Computed values

Calculations on the (001) surface of Ge2Si3 [C2/m] (10.6 Å film, hydrogen-capped) with HSE06@PBE yield a theoretical lowest direct band-gap energy E$_{dir}$ of 1.950 eV. With PBE+D4, we obtain for H-LaBO$_3$ [P2$_1$/m] (remark: doubtful: it includes the strain energy of another functional's geometry) a formation energy of -3.2 eV/atom. Calculations on the (0 1 0) face of C2 N3 Ti5 [Immm] (4.3-Å-thick slab) with GGA-PBE yield an electronic density of states near the Fermi level (within about 0.2 eV) of 0.416 states/eV per atom. With HSE06@PBE, we obtain for Pb2 S1 Te1 [P3m1] a theoretical electronic band gap of 0.2 eV.